First-principles data

Task: estimate the DFT-PBEsol result for AgBiPI (R3m).
Answer: elastic modulus C44 9.30 GPa, Poisson's ratio (Hill) 0.394, longitudinal sound speed in the polycrystalline material 3.044 km/s, transverse sound velocity v_t of the polycrystalline aggregate 1.271 km/s and Debye temperature Θ_D from the average sound velocity 145.0 K

Task: estimate the DFT-r2SCAN result for a slab cut parallel to the (110) plane of NiPtCoMn (thickness: approx. 8 Å, indexing: ordered cell).
Answer: N(E) within ~0.2 eV of E_F 0.660 states/eV per atom, spin polarization around the Fermi energy -50.18 % and maximum local spin moment 3.893 μ_B

Q: What does DFT-PBEsol give for the point defect In_Al in AlY2Si2 (Immm) (x_In = 25%)?
A: The N(E) within ~0.4 eV of E_F is 0.420 states/eV per atom.

Q: What does PBE+D3(BJ) give for the point defect V_Cu⁰ in Al4Cu (Immm) (calculated in a cell of 35 atoms)?
A: The N(E) within ~0.4 eV of E_F is 0.409 states/eV per atom.

Q: What does Stillinger-Weber (force field) give for Zn8Se3STe4 (I-4m2)?
A: The bulk elastic modulus is 79 GPa.

Q: What does DFT-PBEsol give for CaLi (P4/mmm)?
A: The atomic volume is 31 Å^3/atom.

Q: What does DFT (LDA) give for CrB4(110) surface (Immm) (9.6 Å thick) (remark: doubtful)?
A: The calculated bandgap is 0.0 eV.

Q: What does PET-OMat-S+D3(BJ) (machine-learned potential) give for the point defect Ga_Te⁰ (site 2 of 2) in ordered In0.25Ga0.75Te0.5S0.5 (P3m1) (relative to the pure elements, supercell of 32 atoms)?
A: The E_f is 2.1 eV.